Calculated properties

Q: What does r2SCAN+rVV10 with PBEsol's Born charges and ε∞ give for orthorhombic LaScO3 (space group Pnma)?
A: The static relative permittivity (at 0 K) is 30.

Q: What does PBEsol (partly with r2SCAN force constants) + T-matrix and Boltzmann transport give for a Co-for-Ga substitution in wurtzite GaN (space group P63mc) (charge -1, 3 unpaired electrons, no free-carrier scattering, averaged over directions) (remark: the same calculation in r2SCAN missed its lab check on dopants that give free carriers; the defect's scattering is probably a little low; leaves out scattering by the defect's spin or reorientation)?
A: The κ_lat(300 K) at a defect concentration of 1×10¹⁷ cm⁻³ is 224 W/(m·K), the κ_L at 300 K with 1 × 10¹⁸ defects/cm³ is 223 W/(m·K), the phonon thermal conductivity at 300 K and a defect density of 1 × 10¹⁹ cm⁻³ is 216 W/(m·K), the lattice contribution to the thermal conductivity at 300 K with 1 × 10²⁰ defects per cm³ is 170 W/(m·K) and the phonon thermal conductivity at 300 K and a defect density of 1 × 10²¹ cm⁻³ is 84.2 W/(m·K).

Q: What does rev-vdW-DF2 give for an ordered monolayer of the alkyne C6H10 (R-C≡CH → RCC* + ½ H2, R = butyl) on clean TiN(100) surface (3.2 molecules per nm², 2 per cell) (remark: this kind of calculation missed its lab check; such tilts were far too large)?
A: The tail tilt ⟨θ⟩ from the surface normal is 86.5 deg.

Q: What does HSE06 (partly with r2SCAN force constants) + T-matrix and Boltzmann transport give for Zn on Al's site in zinc-blende AlP (space group F-43m) (charge -1, no free-carrier scattering, 1e20 defects/cm³) (remark: the same calculation in r2SCAN missed its lab check on dopants that give free carriers; the defect's scattering is probably a little low)?
A: The mean phonon-defect scattering rate τ⁻¹ at 1 THz from the force-constant perturbation V_K alone is 0.0087 ns⁻¹, the mean phonon-defect scattering rate τ⁻¹ at 1.5 THz from the force-constant perturbation V_K alone is 0.046 ns⁻¹, the mean phonon-defect scattering rate τ⁻¹ at 2 THz from the force-constant perturbation V_K alone is 0.17 ns⁻¹, the mean phonon-defect scattering rate τ⁻¹ at 3 THz from the force-constant perturbation V_K alone is 3.0 ns⁻¹, the mean phonon-defect scattering rate τ⁻¹ at 4 THz from the force-constant perturbation V_K alone is 27 ns⁻¹ and the mean phonon-defect scattering rate τ⁻¹ at 6 THz from the force-constant perturbation V_K alone is 31 ns⁻¹.

Q: What does PW6B95-D3(BJ)//ωB97X-D3(BJ) give for the vapor-phase conversion of NiCl2 into Ni(SiH3)2Cl2 via Si2H6 oxidative addition (remark: the same calculation in ωB97M-V missed its lab check on activation energies; spin-contaminated; part of the path wasn't followed, so the barrier may be higher)?
A: The Δ‡H at 298 K referenced to the separated reactants (singlet reaction path) is 8.9 kJ/mol.

Task: estimate the transition-state theory on rev-vdW-DF2//r2SCAN+rVV10 result for the reaction Hf(NO3)4 → HfN4O12* (with its ring open) at a full inhibitor layer of aniline (bound by aniline → C6H6N* + ½ H2; 1.9 per nm²) on clean Ru(0001) (1.57 nm² cell, gas at 10 Pa) (remark: not checked against measurements; from a constrained structure, not a true saddle; with estimated vibrations).
Answer: Arrhenius activation energy E_a with the adsorbed state as initial state, T = 250 °C 0.03 eV, log10 of the first-order rate constant for reaction of the adsorbed species, in s⁻¹, at 250 °C 12.9, log10 of the reverse rate constant in s⁻¹ at 250 °C -0.4 and log10 of the reaction probability per impingement at T = 250 °C 0.0

Task: estimate the ωB97M-V/C-PCM//B3LYP-D4 result for the aqueous cleavage of the Si-N bond of Si(NH2)2F-NHSiH3 (a cluster model of silicon nitride) by HF (4 further explicit waters, etchant at 1 mol/L, associative path) (remark: this method missed its lab check).
Answer: Gibbs energy ΔG at 25 °C of the third intermediate (an adduct) referenced to infinitely separated reactants -73.7 kJ/mol, G(INT4, adduct) − G(separated reactants) at 25 °C -26.0 kJ/mol, relative Gibbs energy of intermediate 5 (adduct, 25 °C, separated reactants = 0) -25.3 kJ/mol, ΔG‡ of the Si-N bond-breaking transition state TS6 with respect to the separated reactants at 25 °C -20.1 kJ/mol and Gibbs free energy of the product complex relative to the separated reactants at 25 °C -67.7 kJ/mol

Q: What does optB88-vdW//rev-vdW-DF2 give for Mo–I bond scission in MoI* to give Mo* and I* on Si-terminated hexagonal MoSi2(10-11) (remark: this method puts whole depositions too far uphill; the surface itself rearranges)?
A: The reaction energy with each species adsorbed separately is 0.62 eV.

Q: What does RPBE give for Al3Sc (space group Pm-3m) (L12 structure, in tension along [100], other stresses relaxed) (remark: not checked against measurements; in r2SCAN an instability sets in before the peak)?
A: The critical engineering strain ε_c at peak tensile stress is 30 %.

Q: What does DFT-r2SCAN give for the Σ3 (111)[1-10] symmetric tilt grain boundary in fcc Ir (pulled along its normal at 0 K with the lateral lattice held, 12-site bicrystal 2.7 Å across at its narrowest with boundaries 13 Å apart, 450 eV cutoff, strain counted from the clean bicrystal's length)?
A: The distance between the Ir-Ir neighbours that the load stretches most (at the highest stress) is 3.02 Å, the radius of the largest void, to the nearest nucleus (at the highest stress) is 2.0 Å and the largest lateral slip between neighbouring atoms (at the highest stress) is 0.0 Å.

Q: What does RPBE give for a single Ru adatom on Cu(100) with Ni in a quarter of its top layer (remark: not checked against measurements; the added element's arrangement is assumed)?
A: The ΔE_hop, easy direction is 1.160 eV and the E_a (exchange mechanism, adatom with surface atom) is 0.628 eV.

Q: What does detailed balance with unit sticking on rev-vdW-DF2 give for CO2/IrAl(110) with mixed Al/Ir termination (remark: this method missed its lab check on binding energies)?
A: The log10(k_d/s⁻¹) for desorption at 200 °C is 11.7, the log10(k_d/s⁻¹) for desorption at 300 °C is 12.6 and the log10(k_d/s⁻¹) for desorption at 400 °C is 13.2.